compound	symmetry	system	method	remark	result	expt.
triclinic NbSe2IBr	P-1, No. 2	iodine-site chlorine, 1 out of 6	r²SCAN+D3(BJ)-ATM	-	substitution energy E_sub -0.71 eV	-
V5Ru2	C2/m	(100) surface, 13.9 Å film	HSE06	-	average DOS within approximately ±0.2 eV of the Fermi level 0.587 states/eV per atom	-
cubic FeIr3	Pm-3m, No. 221	iron-site bismuth, 1 out of 8	PBEsol	-	a 3.808 Å; mean distance between the dopant and its 12 nearest neighbours 2.789 Å; volume change per atom 5.335 %	-
tetragonal Mg5ZnO6	P-4m2, No. 115	oxygen-site phosphorus (site 1 of 3), 1 out of 12	r2SCAN	-	total spin moment per cell 1 Bohr magnetons; largest on-site spin moment 0.342 Bohr magnetons	-
monoclinic In5Sn2	C2/m, No. 12	neutral tin monovacancy, 28-atom simulation cell	optB88-vdW	-	average DOS within approximately ±0.4 eV of the Fermi level 0.473 states/eV per atom	-
tetragonal LaAgSb2	P4/nmm, No. 129	neutral boron interstitial, supercell size: 32 atoms, reference: pure elements	PBEsol	-	defect formation enthalpy ΔH_f 2.48 eV	-
In12GaSn3	P4/mmm	neutral In vacancy (site 1 of 5), 32-atom cell	PBEsol	-	average DOS within approximately ±0.4 eV of the Fermi level 0.510 states/eV per atom	-
tetragonal LaAu2GaSi	P4/nmm, No. 129	-	WC	-	average DOS within approximately ±0.2 eV of the Fermi level 0.367 states/eV per atom	-
orthorhombic Al3InNPAs2	Pmm2, No. 25	-	r2SCAN	-	enthalpy of formation -0.59 eV atom⁻¹	-
triclinic Pt3Ag2	P1, No. 1	silver-site lead (site 3 of 4), 1 out of 12	HSE06	doubtful: it includes the strain energy of another functional's geometry	substitution energy E_sub -0.70 eV	-
skutterudite IrAs3	-	iridium-site ruthenium, 1 out of 8	PBEsol	-	substitution energy E_sub 0.75 eV	-
ZnAl2O4 spinel	Fd-3m, No. 227	oxygen-site bromine, 1 out of 16	r2SCAN	doubtful	substitution energy E_sub 8.03 eV	-
monoclinic HfCl2Br2	P2/c, No. 13	-	HSE06+D3(BJ)	-	theoretical largest gap near E_F 4.441 eV; theoretical HOMO-LUMO gap 4.441 eV	-
tetragonal La2IrPt3Si4	P-4m2, No. 115	platinum-site palladium (4-fold site), 1 out of 12	PBEsol	-	average DOS within approximately ±0.4 eV of the Fermi level 0.490 states/eV per atom	-
3C-SiC	F-43m, No. 216	silicon-site magnesium, 1 out of 27	PBEsol+D3(BJ)	-	theoretical largest gap near E_F 0.700 eV; theoretical HOMO-LUMO gap 0.000 eV	undoped SiC (3C, F-43m): band gap = 2.36 eV (approximate)
Rb5CoTeO2	P4/mmm	neutral Rb vacancy (13-fold site), 36-atom cell	r2SCAN	-	maximum displacement of a host atom from its unrelaxed position 0.433 Å	-
monoclinic In2SnGeO7	Cm, No. 8	-	r2SCAN	-	atomic volume 13.8 Å³/atom	-
Ge6SnSe8	-	neutral Ge vacancy in a sheet, 30-atom cell	HISS	-	CBM depth below vacuum 4.71 eV	-
orthorhombic Sc3ZnN	Imma, No. 74	-	HSE06	-	enthalpy of formation -1.09 eV atom⁻¹	-
orthorhombic Ca8BiSbTe4Br2	C222, No. 21	-	PET-MAD-S 1.6+D3(BJ) (machine-learned potential)	-	enthalpy of formation -1.80 eV atom⁻¹	-
Heusler TiCo2Si(110) surface	-	film thickness 8.0 Å	PBEsol	-	vacuum work function 4.43 eV	-
tetragonal CaCu4As2	P4_2/mnm, No. 136	-	PBEsol	-	enthalpy of formation -0.38 eV atom⁻¹	-
rhombohedral Sc4Ru3Ga(10-10) surface	R-3m, No. 166	film thickness 3.9 Å	SevenNet-l3i5 (machine-learned potential)	-	surface energy γ 1.47 J/m2	-
tetragonal La2AuAl7	P4mm, No. 99	neutral lanthanum monovacancy (next to 16 Al), 40-atom simulation cell	optB88-vdW	-	average DOS within approximately ±0.4 eV of the Fermi level 0.344 states/eV per atom	-
Hf2TlC MAX phase	-	-	PET-OMAD-S (machine-learned potential)	-	enthalpy of formation -0.71 eV atom⁻¹	-
LaMnSbO6	P312	-	PBEsol	-	enthalpy of formation -2.22 eV atom⁻¹	-
tetragonal LaHfRh2(110) surface	P4/mmm, No. 123	film thickness 6.9 Å	r2SCAN	-	surface energy γ 1.20 J/m2	-
delta-WN	P-6m2	Co substituting for W, 1 in 18	PET-OMat-S (machine-learned potential)	-	substitution energy E_sub -0.61 eV	-
cubic TaV2Ru	F-43m, No. 216	-	PBEsol	-	average DOS within approximately ±0.2 eV of the Fermi level 0.627 states/eV per atom; mean magnitude of the group velocity on the Fermi surface 4.462 10⁵ m/s; shear modulus (VRH average) 92.87 GPa; polycrystalline Young's modulus (Hill) 247.0 GPa; C11 415.8 GPa; C12 155.1 GPa	-
trigonal TiPtSTe3	P3m1, No. 156	sulfur-site nitrogen, 1 out of 4	rVV10	-	average DOS within approximately ±0.4 eV of the Fermi level 0.443 states/eV per atom; total spin moment per cell 0.000 Bohr magnetons; largest on-site spin moment 0.000 Bohr magnetons	-
Ta4Nb4Pb	Imm2	-	OFR2	doubtful: the cells may differ in a second way, such as a distortion that only some of them made, so their differences needn't come from the stated change	average DOS within approximately ±0.4 eV of the Fermi level 0.929 states/eV per atom	-
Nb3Si2	P4/mbm	Mn substituting for Nb (6-fold site), 1 in 18	vdW-DF2	doubtful: it includes the strain energy of another functional's geometry	substitution energy E_sub 0.93 eV	-